First-principles data

the reaction MoO2(NH3)Cl2* → MoO2(NH2)Cl2* + H* on Mo/N-terminated β-Mo2N(001); r2SCAN+rVV10//rev-vdW-DF2 (remark: this method puts whole depositions too far uphill); reaction energy (each species adsorbed separately): 0.34 eV
a-In-Ga-Zn-O (In:Ga:Zn = 4:1:1) containing an O_i defect, site geometry at q = 0: peroxide, O(1)–In 2.12, 2.29 Å, O(2)–Ga 2.07 Å, O(2)–In 2.17, 2.49 Å; DD-PBE0 (remark: a learned potential made the glass; not checked against measurements, and a related check on crystals missed; a single hole may be bound too weakly; one site in one model; includes a lasting rearrangement of the glass); transition level below conduction band (-1/-2): 1.45 eV; transition level above valence band (-1/-2): 1.53 eV
a Si dangling bond (backed by two Si and one O) near the interface of HfO2/SiO2 on Si(001), 0.5 Å into the Si from interface 4, the lower (001) face of Si against SiO2, total charge 0, reaction: Si• + H2O → Si-OH + H; DFT-r2SCAN (remark: one path at one site in one model; the released atom ends up bonded, not free; not checked against measurements); energy of the initial state relative to the neutral dangling bond alone and H2O in the gas: -1.35 eV; energy of the transition state relative to the neutral dangling bond alone and H2O in the gas: 0.06 eV; energy of the final state relative to the neutral dangling bond alone and H2O in the gas: -1.53 eV
rutile TiO2 with 1 Ca for Ti and 2 F for O in 16 formula units, lowest arrangement found, stress-free, space group P1; DFT-PBEsol (remark: not checked against measurements; the rutile cell can't hold a distortion that may lower it); lowest zone-center optical phonon (48-atom cell, no LO-TO splitting): 56 cm-1; highest zone-center optical phonon (48-atom cell, no LO-TO splitting): 830 cm-1
gaseous Sn(O)H⁻, singlet, anion of: hydridooxotin; ωB97X-D3(BJ); Sn-O distance: 1.875 Å; Sn-H distance: 1.862 Å; H-Sn-O angle: 102 degrees
V_Si near the interface of Si0.75Ge0.25 grown pseudomorphically on Si(001), 0.7 Å from interface 1 into the Si, bonded to 4 Si atoms; HISS (remark: one site in one model; a nearby site is lower; a lower state of another sort isn't counted; the same calculation in HSE06 missed its lab check); effective correlation energy U (charge +1): 0.34 eV; effective correlation energy U (charge 0): 0.40 eV; effective correlation energy U (charge -1): 0.25 eV
reaction Ru(dmpd)2* + O* → Ru(CH3C(CH)CHC(CH2)CH3)(dmpd)* + OH* on Ru(10-15), dmpd: 2,4-dimethylpentadienyl; r2SCAN+rVV10//rev-vdW-DF2 (remark: this method puts whole depositions too far uphill); reaction energy (each species adsorbed separately): -1.25 eV
monoclinic HfO2, oxygen vacancy complexed with a tin-for-hafnium substitution, charge -1, spin 1/2, on the O site with 3 Hf at a mean 2.08 Å, about C1 symmetry, nucleus: O with 3 Hf at 2.09 to 2.14 Å and 1 Sn at 2.44 Å, 2.44 Å from the atom with the most spin; DFT-HSE06; isotropic ¹⁷O hyperfine coupling a: -63.2 MHz; axial ¹⁷O hyperfine coupling b (A∥ = a + 2b): -6.63 MHz; quadrupole coupling eQVzz/h of ¹⁷O: 0.43 MHz; field-gradient asymmetry η: 0.60; net spin on the atom (in its Voronoi cell): 0.058 electrons; net s spin on the atom (in its PAW sphere): 0.007 electrons
MgO (space group Fm-3m), Nb on Mg's site, in its lowest form at each charge; DFT-r2SCAN (remark: the supercell may bias an open shell's anisotropy; not checked against measurements); slope of the formation energy with tensile biaxial strain in the (001) plane (charge +2, Fermi level at the valence band top, minimum over orientations): -146 meV/%; slope of the formation energy with tensile biaxial strain in the (001) plane (charge +2, Fermi level at the valence band top, maximum over orientations): -113 meV/%; slope of the formation energy with tensile strain under uniaxial stress along [110] (charge +2, Fermi level at the valence band top, minimum over orientations): -69 meV/%; slope of the formation energy with tensile strain under uniaxial stress along [110] (charge +2, Fermi level at the valence band top, maximum over orientations): -54 meV/%
baddeleyite (ZrO2), oxygen vacancy complexed with an oxygen vacancy, charge +1, spin 1/2, on the O site with 4 Zr at a mean 2.21 Å and the O site with 3 Zr at a mean 2.09 Å, about C1 symmetry, nucleus: O with 4 Zr at 2.12 to 2.34 Å, 4.43 Å from the atom with the most spin; DFT-HSE06; net p spin on the atom (in its PAW sphere): 0.014 electrons
H-precovered Si(001)-(2×1), reaction site excepted, with one Ge atom in the subsurface directly under the site, reaction Si2H6(g) → SiH3* + SiH3* (dissociative adsorption) at the two atoms of one dimer (bare Si and bare Si), 2.36 nm² supercell; r2SCAN+rVV10 (remark: not checked against measurements); adsorption energy before reaction (negative if bound): -0.46 eV; reaction energy (from the separated reactants to the product): -2.67 eV
gaseous SnCl(NMe2)⁺, doublet, cation of: chloro(dimethylamido)tin; ωB97X-D3(BJ) (remark: a structure keeps a stray imaginary mode); Sn-Cl distance: 2.299 Å; Sn-N distance: 2.280 Å; Cl-Sn-N angle: 92 degrees
hydroxylated α-Al2O3(0001) (15.3 bridging OH/nm²), C atom (in C2H5Zn; bonded to 2 H, C and Zn) of the adsorbed product of the step O-H* + ZnEt2 → O-ZnEt* + C2H6, at a coverage of 0.73/nm²; r2SCAN ΔSCF on r2SCAN+rVV10 geometries (remark: its lab check passed, but had no case like this; the product may have lower forms); core-level C 1s binding energy (from the vacuum level of the adsorbate-free surface, calibrated to one measured line): 287.94 eV
free pair of neutral germanium atoms, lowest-energy electronic solution found, vs. two non-interacting atoms; scalar-relativistic r2SCAN (remark: not checked against measurements); interaction energy (0.6 Å apart): 898.5 eV; interaction energy (0.7 Å apart): 527.8 eV; interaction energy (0.8 Å apart): 297.2 eV; interaction energy (0.9 Å apart): 170.9 eV; interaction energy (1 Å apart): 102.0 eV; interaction energy (1.1 Å apart): 62.60 eV
CC(C)NH2 adsorbed on Co(0001); rev-vdW-DF2; shortest bond from adsorbate C to surface Co: 1.87 Å; C-C bond length within the adsorbate: 1.44 Å; C-N bond length within the adsorbate: 1.36 Å; N-H bond length within the adsorbate: 1.02 Å
bond scission in a free CH3OO molecule to form O2 and CH3, parent molecule: methylperoxyl radical; r2SCAN-D4//ωB97X-D3(BJ) (remark: not checked against measurements); bond dissociation energy at 0 K: 1.06 eV
gaseous OAc, name: the neutral radical of the acetato ligand; ωB97M-V without VV10//ωB97X-D3(BJ); dipole moment: 3.38 D
amorphous SiO2 with 4.1 OH per nm², reaction O-[C5H13O2Si]* + Hf(MeCp)2Me(OMe) → O-Hf(MeCp)2(OMe)* + [C5H13O2Si]Me (Hf(MeCp)2Me(OMe) = methoxo(methyl)bis(methylcyclopentadienyl)hafnium) at a full inhibitor layer of trimethoxy(propyl)silane (bound by Si(nPr)(OMe)3 + H* → SiC5H13O2* + CH4O; 2.8 per nm²), less one molecule per cell,, 1.45 nm² cell; r2SCAN+rVV10 (remark: a spectator ligand has slipped on or left its metal; an unconfirmed saddle; one patch of a glass that a learned potential made; the slab has a lower form); reacting Si-C distance at the transition state: 1.87 Å; reacting Hf-O distance at the transition state: 2.36 Å; reacting Si-O distance at the transition state: 2.00 Å; reacting Hf-C distance at the transition state: 2.81 Å
isolated neutral Ar–Xe diatomic system, lowest-energy spin-unrestricted solution found; scalar-relativistic ωB97M-V (remark: unlike r2SCAN's); net number of unpaired spins (1.3 Å apart): 0.00
indium-vacancy–hydrogen complex near the interface of an amorphous HfO2 film on amorphous In2O3, 3.0 Å into the a-In2O3 from interface 1; TASK (remark: one site in one model; one charge is only metastable; includes a wider rearrangement of the stack; the same calculation in HSE06 missed its lab check); transition level above valence band of amorphous In2O3 (+1/0): -1.08 eV
a-InGaZnO4 cooled at a rate of 270 × 10¹² K/s, Ga atom (bonded to 4 O at 1.84 to 1.87 Å) (the lower in coupling of 2 such), undefected host, quenched structure no. 2; HSE06 on r2SCAN geometries (remark: such values missed their lab check; a learned potential made the glass); quadrupole coupling C_Q of ⁷¹Ga: -9.8 MHz
ZnF2(110) surface, ligand transfer F* + BCl3 → Cl* + BFCl2, which hands Cl to a top Zn atom (originally bonded to 5 F), 1.65 nm² supercell; ωB97M-V//r2SCAN+rVV10 (remark: not checked against measurements); adsorption energy before reaction (negative if bound): -1.29 eV; reaction energy (from the separated reactants to the separated products): -0.91 eV
a-Si3N4, reaction Si-N + H2 → Si-H + H-N of one molecule with one Si-N bond, at the bond with the lowest-energy activated complex found; rev-vdW-DF2 on r2SCAN+rVV10 geometries (remark: barely checked against measurements; a learned potential made the glass; probably about 0.2 eV too low, to judge by coupled cluster on molecules); activation barrier (from the molecule's lowest state beside the bond): 0.69 eV
reactant complex of the gas-phase reaction Si(CH3)3(N(CH3)2) + cyclo[OSiH2OSiH2] → Si(CH3)3(OSiH2OSiH2N(CH3)2), singlet; second reactant: a molecular model of a siloxane ring of two Si; surface modeled: silica; ωB97X-D3(BJ); Si-N distance (bond that the reaction breaks): 1.82 Å; Si-N Mayer bond order (bond that the reaction breaks): 0.82; Si-O distance (bond that the reaction breaks): 1.71 Å; Si-O Mayer bond order (bond that the reaction breaks): 0.94; Si-O distance (bond that the reaction forms): 3.04 Å; Si-O Mayer bond order (bond that the reaction forms): 0.03